| Crystal | Case | Functional | Remark | Harmonic wavenumber [cm-1] |
|---|---|---|---|---|
| p(2×2) buckled-dimer reconstruction of clean Si(100) | gain peak (mostly the antisymmetric C-H stretch of CH3 bonded to C; the lower in wavenumber of 2 such) in the infrared difference spectrum (after less before, reacting groups only, field normal to the surface, 20 cm-1 line width) of the step Hf(NEtMe)4 → Hf(NEtMe)3* + NEtMe*, lateral cell size 1.2 nm² | r2SCAN+rVV10 | the product may have lower forms | 3072 |